First-principles data

formula	space group	method	result
CsY3Cu2Te6	C2/m	a photovoltaic cell's simulation (drift-diffusion, with HSE06's gap and AMSET on r²SCAN's bands)	PCE under a 638 nm laser 18.6 %; PV cell fill factor under monochromatic laser light at 638 nm 71 %; short-circuit responsivity under a 638 nm laser 491 mA/W; PV cell open circuit voltage under laser light (λ = 638 nm) 0.54 V
In$_3$YSe$_6$	R3, #146	a photovoltaic cell's simulation (drift-diffusion, with HSE06's gap and AMSET on r²SCAN's bands)	PCE under a 638 nm laser 23.0 %; PV cell fill factor under monochromatic laser light at 638 nm 76 %; short-circuit responsivity under a 638 nm laser 485 mA/W; PV cell open circuit voltage under laser light (λ = 638 nm) 0.62 V
Sr2Sn	Pnma	a photovoltaic cell's simulation (drift-diffusion, with HSE06's gap and AMSET on r²SCAN's bands)	PCE under a 638 nm laser 6.27 %; PV cell fill factor under monochromatic laser light at 638 nm 56 %; short-circuit responsivity under a 638 nm laser 514 mA/W; PV cell open circuit voltage under laser light (λ = 638 nm) 0.22 V
In$_3$YS$_6$	R3, #146	a photovoltaic cell's simulation (drift-diffusion, with HSE06's gap and AMSET on r²SCAN's bands)	PCE under a 638 nm laser 0.00 %
BaSiP2	C2/c	a photovoltaic cell's simulation (drift-diffusion, with HSE06's gap and AMSET on r²SCAN's bands)	PCE under a 638 nm laser 10.7 %; PV cell fill factor under monochromatic laser light at 638 nm 53 %; short-circuit responsivity under a 638 nm laser 242 mA/W; PV cell open circuit voltage under laser light (λ = 638 nm) 0.84 V
In$_2$Bi$_3$Se$_7$I	Pnma, #62	a photovoltaic cell's simulation (drift-diffusion, with HSE06's gap and AMSET on r²SCAN's bands)	PCE under a 638 nm laser 31.5 %; PV cell fill factor under monochromatic laser light at 638 nm 71 %; short-circuit responsivity under a 638 nm laser 476 mA/W; PV cell open circuit voltage under laser light (λ = 638 nm) 0.93 V
Be$_3$ZnTe$_4$	P$\bar{4}$3m, #215	a photovoltaic cell's simulation (drift-diffusion, with HSE06's gap and AMSET on r²SCAN's bands)	PCE under a 638 nm laser 0.00 %
As$_2$TeSe$_2$	C2/m, #12	a photovoltaic cell's simulation (drift-diffusion, with HSE06's gap and AMSET on r²SCAN's bands)	PCE under a 638 nm laser 22.1 %; PV cell fill factor under monochromatic laser light at 638 nm 75 %; short-circuit responsivity under a 638 nm laser 514 mA/W; PV cell open circuit voltage under laser light (λ = 638 nm) 0.57 V
ScGa3S6	R3	a photovoltaic cell's simulation (drift-diffusion, with HSE06's gap and AMSET on r²SCAN's bands)	PCE under a 638 nm laser 0.00 %
B	Pnnm, #58	a photovoltaic cell's simulation (drift-diffusion, with HSE06's gap and AMSET on r²SCAN's bands)	PCE under a 638 nm laser 0.00 %
ZnSb2O5	Pbca	a photovoltaic cell's simulation (drift-diffusion, with HSE06's gap and AMSET on r²SCAN's bands)	PCE under a 638 nm laser 0.00 %
Bi2InSe4I	C2/m	a photovoltaic cell's simulation (drift-diffusion, with HSE06's gap and AMSET on r²SCAN's bands)	PCE under a 638 nm laser 23.1 %; PV cell fill factor under monochromatic laser light at 638 nm 74 %; short-circuit responsivity under a 638 nm laser 375 mA/W; PV cell open circuit voltage under laser light (λ = 638 nm) 0.83 V